We ran HSE06+BSE on SbAsO4 (I41/a) and found that its n at 589 nm including e–h interaction is 2.566.

When YLuO3 (Pnma) is calculated with HSE06+BSE, the n at 589 nm including e–h interaction is 2.082.

Measurements on BaCl2 (α, Pnma) find a refractive index of 1.73 (at 589 nm). We ran HSE06+BSE on cubic barium chloride (#225) and found that its n at 589 nm including e–h interaction is 1.864.

When KAlO2 (cubic, Fd-3m) is measured, the refractive index is 1.603 (single crystal, at 589 nm). When orthorhombic KAlO2 (potassium aluminate) (#33) is calculated with HSE06+BSE, the n at 589 nm including e–h interaction is 1.679.

We ran HSE06+BSE on Sr3ZnO4 (I-42m) and found that its n at 589 nm including e–h interaction is 2.020.

Measurements on unstrained SrO (rock-salt, Fm-3m) find a refractive index of 1.856 (at 656 nm). When rocksalt strontium oxide (sheared by +3.6% between the [001] and [110] axes) is calculated with HSE06+BSE, the n at 589 nm including e–h interaction is 2.084.

We ran HSE06+BSE on trigonal AlSiCN (#156) (+3% biaxial strain parallel to (11-20)) and found that its n at 589 nm including e–h interaction is 2.573.

We ran HSE06+BSE on monoclinic ordered Ge0.25Si0.75O2 (#10) and found that its n at 589 nm including e–h interaction is 1.841.

When rhombohedral Sr2BiNbO6 (#148) is calculated with HSE06+BSE, the n at 589 nm including e–h interaction is 2.570.

We ran G0W0+BSE on orthorhombic HfZr2GeO8 (#35) and found that its n at 589 nm including e–h interaction is 2.144.

As measured, Na2Mg2Si2O7 (phase not stated) has a refractive index of 1.641 (at 589 nm, least principal value). We ran G0W0+BSE on Na2Mg2Si2O7 (P-31m) and found that its n at 589 nm including e–h interaction is 1.671.

We ran HSE06+BSE on rhombohedral Lu2BiSbO6 (#146) (+1% biaxial strain parallel to (0001)) and found that its n at 589 nm including e–h interaction is 2.357.

When cubic Ba2ZrGeO6 (#225) is calculated with G0W0+BSE, the n at 589 nm including e–h interaction is 2.183.

As measured, unstrained CaAl2O4 (P21/c) has a refractive index of 1.643 (at 589 nm, single value). When monoclinic CaAl2O4 (monocalcium aluminate) (#11) (-0.8% biaxial strain parallel to (001)) is calculated with HSE06+BSE, the n at 589 nm including e–h interaction is 1.835.

We ran G0W0+BSE on orthorhombic ScZnGaO4 (#74) and found that its n at 589 nm including e–h interaction is 2.048.

When SrHOBr (P63mc) is calculated with HSE06+BSE, the n at 589 nm including e–h interaction is 1.867.